{"formula": "Bi1 La6 Sn1", "sg": "P4/mmm, no. 123", "case": "point defect Ga_Sn, 1 in 4", "xc": "r2SCAN", "energy of substitution [eV]": 1.0}